InGaZnO4 in the amorphous state, In atom (neighbours O at 2.03, 2.13, 2.17 and 2.22 Å; H at 1.78 Å; nearest metal Zn at 3.02 Å; 1.78 Å from the defect) at an O vacancy holding two H (charge +2; as one H on metal and a hydroxyl; the missing O was bonded to 3 In; nearest metals In at 2.0 Å, In at 2.1 Å, In at 2.3 Å, Zn at 3.1 Å and In at 3.2 Å) by LAK on r²SCAN geometries (remark: such values missed their lab check, which had only other elements; a learned potential made the glass) => quadrupole coupling C_Q of ¹¹⁵In 410 MHz, field-gradient asymmetry η 0.83